Simulation summary

1. Nb4O5 (P42/nmc), Nb-site Mg, 1 in every 16 substituted: r²SCAN density of states within about 0.4 eV of the Fermi level 0.291 states/eV per atom
2. spinel Mg2VO4, Mg-site Ca, 1 in every 8 substituted: GGA-PBEsol density of states within about 0.4 eV of the Fermi level 0.372 states/eV per atom, spin polarisation near the Fermi level 99.78 %, net spin moment of the cell 4 μB, largest spin moment on one atom 0.833 μB
3. Fr2AlSb2 (C2/c), Pb substituting for Al, 1 in 6: r²SCAN (remark: doubtful: the average over energy may be far from the value at the Fermi level itself, and can even change the other way) density of states within about 0.4 eV of the Fermi level 0.752 states/eV per atom
4. PtPd9Au2 (P4/mmm), neutral Pd vacancy (site 3 of 4), 24-atom supercell: r2SCAN+SOC density of states within about 0.4 eV of the Fermi level 1.370 states/eV per atom
5. Hf6AlAs2 (P-62m): LAK density of states within about 0.4 eV of the Fermi level 0.312 states/eV per atom
6. Ti3Pd5 (Ibam), neutral Ti vacancy (next to 10 Pd and 2 Ti), 32-atom cell: GGA-PBEsol (remark: doubtful: it relaxed to a cell whose proportions differ from the given one's by over 8%) density of states within about 0.4 eV of the Fermi level 0.792 states/eV per atom
7. Cu2SbTe3 (Cc), Cu-site Co (site 1 of 2), 1 in every 12 substituted: SOGGA11 density of states within about 0.4 eV of the Fermi level 0.488 states/eV per atom
8. Mn3Sn (P63/mmc), Mn-site Lu, 1 in every 18 substituted: GGA-PBEsol density of states within about 0.4 eV of the Fermi level 1.138 states/eV per atom, spin polarisation near the Fermi level 20.69 %, net spin moment of the cell 29.41 μB, largest spin moment on one atom 2.136 μB
9. WPtNi2 (I-4m2), neutral Ni-on-Pt antisite, 36-atom supercell: GGA-PBEsol density of states within about 0.4 eV of the Fermi level 0.669 states/eV per atom
10. Ca2NiAgC (P4/mmm), neutral C-on-Ni antisite, 30-atom supercell: DFT-LDA density of states within about 0.4 eV of the Fermi level 0.447 states/eV per atom
11. SnSi5 (P3m1), Si-site B (site 1 of 10), 1 in every 30 substituted: r²SCAN density of states within about 0.4 eV of the Fermi level 0.064 states/eV per atom
12. Fe3Al (Fm-3m): r²SCAN density of states within about 0.4 eV of the Fermi level 0.760 states/eV per atom, spin polarisation near the Fermi level -54.97 %, largest spin moment on one atom 2.647 μB; vs observed: ordered moment 1.46 μB (D03, for Fe, 298 K, A site, neutron diffraction)